Calculated properties

When the reaction BH3(g) + Cl* → BH2* + HCl(g) (exchange with a surface group; the two bonds swap partners) at a surface Ge atom on Cl-covered Ge(111) (1.25 nm² cell) is calculated with r²SCAN+rVV10, the ZPE(TS) − ZPE(adsorbed state) is -0.13 eV, the zero-point correction to ETS, with the separated reactants as the zero of energy is 0.01 eV, the ZPE shift of the initial-state adsorption energy (before reaction) is 0.14 eV and the zero-point energy correction to the reaction energy from the separated reactants to the separated products is 0.03 eV.
We ran r²SCAN+rVV10 on the reaction O-Ni(acac)* + N2H4 → O-Ni(NHNH2)* + Hacac (co-reactant's ligand exchange; following O-H* + Ni(acac)2 → O-Ni(acac)* + Hacac; the grafted Ni is bonded to one O and one OH of the surface) on α-cristobalite SiO2(101) with 4.9 single silanols per nm² (1.63 nm² cell) and found that its ZPE(TS) − ZPE(adsorbed state) is -0.20 eV, its zero-point correction to ETS, with the separated reactants as the zero of energy is -0.04 eV, its ZPE shift of the initial-state adsorption energy (before reaction) is 0.16 eV and its zero-point energy correction to the reaction energy from the separated reactants to the separated products is 0.04 eV.
We ran r²SCAN+rVV10 on the reaction O-H* + (O)2Ta(NtBu)(NEt2)* → (O)3Ta(NtBu)* + HNEt2 (later ligand exchange; following O-H* + Ta(NtBu)(NEt2)3 → O-Ta(NtBu)(NEt2)2* + HNEt2 and then O-H* + O-Ta(NtBu)(NEt2)2* → (O)2Ta(NtBu)(NEt2)* + HNEt2; the grafted Ta is bonded to two O and one OH of the surface) on hydroxylated α-Al2O3(0001) with 15.3 bridging OH per nm² (calculated in a cell of 1.37 square nanometers) and found that its ZPVE correction to the barrier is -0.10 eV and its ΔZPE (reactants → separated products) is 0.01 eV.